{"compound": "amorphous InGaZnO4 of low density (4.75 g/cm³)", "system": "H atom (neighbours In at 1.92 Å (which has 4 O), In at 1.97 Å (4 O); nearest O at 2.69 and 2.72 Å) at an O vacancy holding one H (charge +1; as H on metal; the missing O was bonded to 3 In; nearest metals In at 2.2 Å, In at 2.2 Å, In at 3.0 Å, Zn at 3.2 Å and In at 3.7 Å)", "method": "LAK on r2SCAN geometries", "remark": "such values missed their lab check, which had only other elements; a learned potential made the glass", "nuclear quadrupole coupling constant C_Q of ²H [MHz]": 0.050, "asymmetry parameter η of the electric field gradient tensor": 0.28}